Calculated properties

clean (111) surface of Ag, reaction NH3 → NH2* + H* (dissociative adsorption), 1.15 nm² simulation cell by RPBE//r²SCAN+rVV10 (remark: not checked against measurements) => ΔE_ads before reaction (negative if bound) -0.08 eV, reaction energy relative to the separated reactants 1.62 eV, reaction energy relative to the separated reactants, product at the best site found 1.47 eV
single-layer WSe2, recoil ejection of Se from the surface, kick 50° from the outward normal at a random open azimuth to the outermost Se, which has 3 Se-W bonds to the surface, 1.51 nm² cell at 0 K, single trajectory after a 7.022 eV recoil by r²SCAN molecular dynamics => force pulling the Se atom back toward the surface at 271.16 fs 0.14 eV/Å
near-interfacial V_O defect containing 2 added H atoms, m-HfO2(001) on a-SiO2, distance to interface 1 = 2.5 Å, in m-HfO2 by HISS (remark: one site in one model; the passivant doesn't stay bonded at the defect; its depth differs with its charge; not checked against measurements) => binding energy (positive if bound) relative to 2 free H atoms (Fermi level at the VBM of monoclinic HfO2) 11.00 eV
zinc-blende InP (space group F-43m), Ti on In's site, net spin 0 μB at charge +1 and 1 μB at charge 0 by r2SCAN meta-GGA => total mass-weighted distortion ΔQ (+1/0) 1.35 amu^½ Å, maximum displacement of any atom between the q = +1 and q = 0 geometries 0.05 Å
monoclinic HfO2 (space group P2_1/c), nearest-neighbor Ca(Hf)–W(Hf) pair, charge +1, spin 1/2, about C1 symmetry, nucleus: Hf with 7 O at 2.05 to 2.26 Å, 3.78 Å from the atom with the most spin by HSE06 hybrid DFT (remark: this charge is never the stable one; the isotropic part lacks core polarization) => A_iso(¹⁷⁷Hf) -3.10 MHz, ¹⁷⁷Hf anisotropic hyperfine parameter b (A∥ = a + 2b) 0.05 MHz
a 4-layer stack of GaS in AbbA BccB CaaC BccB stacking, sites lettered from the bottom, anions in capitals by r²SCAN+rVV10 => lattice parameter fixed to that of the isolated monolayer 3.576 Å
non-crystalline Ga-Zn oxide of metal composition Ga:Zn = 1:1, Zn atom (neighbours O at 1.96, 2.00 and 2.02 Å; H at 1.65 Å; nearest metal Zn at 2.93 Å; 1.65 Å from the defect) at interstitial H (charge -1; as H on metal; nearest metals Zn at 1.7 Å, Zn at 1.7 Å, Zn at 3.2 Å, Ga at 3.3 Å and Ga at 3.3 Å) by r²SCAN ΔSCF (remark: not checked against measurements; a learned potential made the glass; usually not the lowest form at this charge; without the cell's charged background, about 0.2 eV higher per unit of positive charge) => Zn 2p XPS binding energy shift vs. the mean over Zn atoms in the defect-free film 0.11 eV
Au-for-Ti substitution in amorphous Ti35Al15N50, sample mean, one value per site by PBEsol on r²SCAN geometries (remark: not checked against measurements; a learned potential made the glass; sites were chosen for an easy hop of the host's atom) => vacancy exchange barrier with a neighboring Ti vacancy 0.57 eV
ordered Hf0.5Zr0.5O2 (space group Pc), nearest-neighbor C(O)–Sc(Hf) pair, polar orthorhombic, layer-by-layer Hf/Zr ordering on (001), defect charge +1, O site (nearest neighbors: 2 Hf at 2.04–2.13 Å, 1 Zr at 2.17 Å) by r2SCAN meta-GGA (remark: such values missed their lab check; the ground state's spin is unsure) => O 1s BE shift vs. the defect-free crystal in the initial-state approximation (single atom 3.3 Å from the defect centre, 3rd highest in value of 3 environments at this distance) -0.11 eV, oxygen 1s initial-state chemical shift in binding energy, referenced to the perfect lattice, for the atom with the 2nd highest value among 3 distinct kinds lying 3.3 Å from the centre of the defect 0.19 eV, oxygen 1s initial-state core-level shift (CLS) in binding energy with respect to the pristine crystal, for the one atom with the highest value among 3 inequivalent types 3.3 Å from the center of the defect 0.50 eV, initial-state O 1s core-level binding energy shift relative to the pristine crystal for an atom 3.6 Å from the defect center 0.07 eV, initial-state O 1s core-level binding energy shift relative to the pristine crystal for an atom 3.7 Å from the defect center 0.20 eV, initial-state O 1s core-level binding energy shift relative to the pristine crystal for an atom 5.1 Å from the defect center 0.37 eV
beta-Ga2O3, nearest-neighbor Hf(Ga)–Zn(Ga) pair, charge +1, spin 1/2, on the Ga site with 4 O at a mean 1.84 Å and the Ga site with 6 O at a mean 2.00 Å, about C1 symmetry, nucleus: Ga with 4 O at 1.83 to 1.88 Å, 3.26 Å from the atom with the most spin by HSE06 hybrid DFT (remark: the isotropic part lacks core polarization) => ⁶⁹Ga isotropic hyperfine coupling -30.3 MHz, axial hyperfine coupling constant b of ⁶⁹Ga (with A∥ = a + 2b) 0.49 MHz
an O vacancy with added H near the interface of amorphous La2O3 on amorphous SiO2, 6.1 Å into the amorphous La2O3 from interface 1 by r2SCAN meta-GGA (remark: one site in one model; a nearby site is lower; a lower state of another sort isn't counted; a lower structure may be missing; the passivant doesn't stay bonded at the defect; binding against interstitial H probably comes from the glass's unlike sites, not an attraction; its depth differs with its charge; includes a wider rearrangement of the stack; not checked against measurements) => binding energy of H relative to interstitial H at 5.5 Å into the amorphous La2O3, positive for bound, EF at the a-La2O3 midgap 0.24 eV
monoclinic ZrO2 (space group P21/c), Ba on Zr's site, net spin 0 μB at charge 0 and 1 μB at charge -1 by HSE06 hybrid DFT (remark: one charge is never the lowest (negative U)) => total mass-weighted distortion ΔQ (0/-1) 4.01 amu^½ Å, maximum displacement of any atom between the q = 0 and q = -1 geometries 0.45 Å
α-Al2O3, Au(Al), charge +1, spin 1/2, about C1 symmetry, nucleus: O with 3 Al at 1.87 to 2.02 Å and 1 Au at 1.98 Å, 1.98 Å from the atom with the most spin by r²SCAN on HSE06 geometries (remark: in a test radical the isotropic part was over 25% off the all-electron value) => Fermi contact hyperfine coupling a_iso of ¹⁷O -14.2 MHz, ¹⁷O anisotropic hfi parameter (A∥ − a)/2 -5.50 MHz
germanium (100) surface in the 2×1 reconstruction with one bromine atom at each end of every dimer, etch step (*Ge)GeBr3 + Cl2(g) → *GeCl + GeBr3Cl(g) (Cl2 breaking the last Ge-Ge back bond; once the site has reacted with 2 Br2), lateral cell size: 1.28 nm² by r²SCAN+rVV10 (remark: includes the strain of a crowded layer; its k-points omit Γ, so the gap may be too wide; may include the relief of strain in an etched pit) => highest occupied energy level of the slab relative to vacuum after the reaction step and removal of any gaseous product -6.13 eV, vacuum-referenced energy of the slab's lowest unoccupied state after reaction and desorption of any volatile product -4.76 eV
bare Pt(111), reaction WF5* → WF4* + F* (further dissociation; following WF6 → WF5* + F*; the grafted W is bonded to one Pt of the surface), 1.07 nm² cell by r²SCAN+rVV10 (remark: its electronic state is in doubt) => net charge of the reacting Pt atom from Bader analysis of the transition state 0.30 e, net charge of the reacting W atom from Bader analysis of the transition state 2.81 e, net charge of the reacting F atom from Bader analysis of the transition state -0.58 e
In-Ga-Zn oxide (amorphous, 2:1:3 metal atomic ratio), O atom (bonded to 4 In; 3.09 Å from the defect) at an O vacancy (charge 0; the missing O was bonded to 3 In and 1 Zn; nearest metals In at 1.7 Å, Zn at 1.9 Å, In at 2.5 Å, In at 2.6 Å and In at 3.2 Å) by LAK on r²SCAN geometries (remark: such values missed their lab check; a learned potential made the glass; includes a lasting rearrangement of the glass) => ¹⁷O quadrupole coupling C_Q (eQV_zz/h) -1.34 MHz
non-crystalline In-Zn oxide of metal composition In:Zn = 2:1, O atom (bonded to 3 In at 2.08 to 2.14 Å), sample 4, generated by quenching, no defect introduced by r2SCAN meta-GGA (remark: such values missed their lab check; a learned potential made the glass) => ¹⁷O quadrupole coupling C_Q (eQV_zz/h) 5.46 MHz, quadrupolar asymmetry parameter ηQ 0.70
anatase TiO2(101), bare, reaction AlMe2(OiPr) → AlMe(OiPr)* + Me* (dissociative adsorption), computational cell spanning 1.16 nm^2 by r²SCAN+rVV10 (remark: this method missed its lab check on barriers; a lower path may exist) => E_act (adsorbed reactants → TS) 0.81 eV, barrier height measured from the separated reactants -1.90 eV, Ea (reverse) 1.04 eV
non-crystalline Ga-Zn oxide of metal composition Ga:Zn = 5:1, O atom (neighbours Ga at 1.89 Å (which has 5 O), Ga at 1.91 Å (3 O), Ga at 2.03 Å (5 O), Zn at 2.38 Å (5 O); 2.5 Å from the defect) at an O vacancy with two H 2.3 and 2.4 Å away (charge +1; as H2; the missing O was bonded to 3 Ga; the metals nearest to the vacant site are Ga at 1.7 Å, Ga at 2.6 Å, Ga at 2.8 Å, Ga at 2.9 Å and Ga at 3.4 Å) by HSE06 on r²SCAN geometries (remark: not checked against measurements; a learned potential made the glass; this form is never the stable one in HSE06) => one-third of the trace of the ¹⁷O hyperfine tensor -65.7 MHz, oxygen-17 principal hyperfine parameter A of smallest magnitude -55.3 MHz, principal ¹⁷O HFCC (middle in magnitude) -56.1 MHz, largest-magnitude ¹⁷O A-tensor principal component -85.6 MHz
an extra Sn atom in organosilicate glass (SiCOH) with one methyl group to each Si, charge 0, mean over cells' lowest sites by r2SCAN meta-GGA (remark: not checked against measurements; the glass is a bond-switching model) => E_sol vs. bulk Sn 2.16 eV, E_sol (ref. free Sn atom) -0.96 eV
gas-phase dissociation Sc(OH)(OEt)2⁺ → Sc(OH)(OEt)⁺ + OEt by ωB97M-V//ωB97X-D3(BJ) (remark: not checked against measurements; a structure keeps a stray imaginary mode) => 0 K dissociation energy 1.77 eV
gas-phase ion-pair formation e⁻ + ZnMe2(OMe2) → ZnMe(OMe2)⁺ + CH3⁻ + e⁻ by CCSD(T)//ωB97X-D3(BJ) (remark: not checked against measurements) => thermodynamic threshold (T = 0 K) 8.32 eV
clean (010)-oriented NiSi surface (Pnma convention, b shorter than a and c), C atom (bonded to 2 H, N and C; one of 4 alike) of intact adsorbed Hf(NEtMe)4, coverage 0.44 × 10¹⁴ cm⁻² by PBEsol ΔSCF on r²SCAN+rVV10 geometries (remark: not checked against measurements; the thin slab distorts; the surface is metastable, as it has a lower form; the hole is probably overscreened in this small cell; a charge-transfer final state, so the main line may lie higher) => core-level C 1s binding-energy shift (relative to C bonded to 2 H, N and C in gaseous Hf(NEtMe)4, after adding the adsorbate-free surface's work function) 0.28 eV
P_Si close to the SiO2–Si(001) interface, Si side of interface 1, d = 2.7 Å by HISS (remark: one site in one model; shallow levels aren't counted; includes a wider rearrangement of the stack) => stable charge state at the Si VBM 1 e, stable charge state with the Fermi level at the conduction band minimum of Si 0.00 e